Simulation summary

AlN, Mn dopant on an Al site, charge +1, spin 3/2, about Cs symmetry, nucleus: Al with 4 N at 1.87 to 1.94 Å, 3.11 Å from the atom with the most spin, mean of 2 alike
functional: PBEsol on HSE06 geometries
remark: the isotropic part lacks core polarization
²⁷Al isotropic hyperfine coupling constant: 7.03 MHz
²⁷Al anisotropic hyperfine constant b (A∥ = a + 2b): 1.01 MHz